Computed values

Compound; Space group; Case; Method; Result
zirconium niobium antimonide (ZrNbSb); No. 62; -; r2SCAN+SOC; density of states N(E) averaged over approximately EF ± 0.4 eV 0.454 states/eV per atom
orthorhombic Ba2SiO4; No. 62; Bi on the Si site (Bi_Si), 1 out of 4; DFT (r2SCAN); "net magnetic moment of the simulation cell (spin only) 1 Bohr magnetons; maximum spin magnetic moment on a single atom 0.332 Bohr magnetons"